Calculated properties

The reaction N-H* + Hf(OtBu)4 → N-Hf(OtBu)3* + tBuOH (Hf(OtBu)4 = tetrakis(tert-butoxo)hafnium) at a full inhibitor layer of acetic acid (bound by AcOH + NH2* → C2H3O2* + NH3; 4.3 per nm²), less one molecule per cell, on a-Si<sub>3</sub>N<sub>4</sub> with an areal density of 4.3 per nm² for NH<sub>2</sub> and 4.3 per nm² for NH (1.16 nm² surface unit cell) was studied in r2SCAN+rVV10 (remark: not checked against measurements; its edge-sharing tetrahedra may be unusually reactive; one patch of a glass that a learned potential made; the slab has a lower form), where its E<sub>TS</sub> − E(separated reactants) equals 0.89 eV, its ΔE‡ shift of the TS level by the inhibitor (inhibited − uninhibited, best site on each) equals 1.87 eV, its ΔE, separated reactants → adsorbed products equals 0.74 eV and its reaction energy to the fully separated products, referenced to the separated reactants equals 0.61 eV.

A top Zn atom (originally bonded to 4 Cl) carrying 2 CH3CN on (100)-oriented δ-ZnCl<sub>2</sub> surface (surface unit cell of 1.82 nm²) was studied in r2SCAN+rVV10 (remark: a state may be metastable), where its Bader charge q of the zinc atom equals 1.31 e, its total net charge on the ligands (Bader) equals 0.17 e, its outward displacement of the Zn atom equals 1.19 Å, its shortest surface bond of the Zn atom equals 2.27 Å and its number of remaining Zn–surface bonds equals 2.

LaCoSi<sub>3</sub> (lanthanum cobalt silicide) (space group I4mm, No. 107) (at the r2SCAN equilibrium geometry) was studied in LAK, where its ballistic conductance per unit area across the (001) plane equals 0.373 ×10¹⁵ S/m², its ballistic conductance per unit area across the (100) plane equals 0.413 ×10¹⁵ S/m², its ballistic conductance per unit area across the (110) plane equals 0.426 ×10¹⁵ S/m², its ballistic conductance per unit area across the (101) plane equals 0.419 ×10¹⁵ S/m² and its ballistic conductance per unit area across the (111) plane equals 0.423 ×10¹⁵ S/m².

Within scalar-relativistic r2SCAN, the isolated neutral Pt–Bi diatomic system (putative electronic ground state) is found to have an energy spacing of the two most stable electronic configurations identified at an interatomic distance of 1.3 Å of 0.56 eV, an energy spacing of the two most stable electronic configurations identified at an interatomic distance of 1.4 Å of 0.78 eV, an energy spacing of the two most stable electronic configurations identified at an interatomic distance of 1.5 Å of 0.24 eV, an energy spacing of the two most stable electronic configurations identified at an interatomic distance of 1.6 Å of 0.93 eV and an energy spacing of the two most stable electronic configurations identified at an interatomic distance of 2.4 Å of 0.59 eV.